Calculated properties

Crystal, Symmetry, Functional, Cr-site μ_spin magnitude (incl. SOC) [μ_B], Te-site μ_spin magnitude (incl. SOC) [μ_B], net spin magnetisation including spin-orbit coupling [μB per formula unit]
AlCr4Te8, F-43m, r²SCAN+rVV10, 3.11, 0.16, 11.47